Simulation summary

1. SbInO3 [Pnma, #62]: GAM ΔEf -1.23 eV/atom
2. VWB4 [Pmmm, #47], -1% strain applied along the [100] axis: DFT-PBEsol mean atomic volume 8.2 Å³/atom
3. RuNi4Al5 [P3m1], at 2 GPa: r²SCAN+rVV10 computed energy band gap 0.00 eV
4. NaHg2GaS4 [P1, #1]: DFT-HSE06 (remark: doubtful: it includes the strain energy of another functional's geometry) ΔE vs. I-42m order 26.03 meV atom⁻¹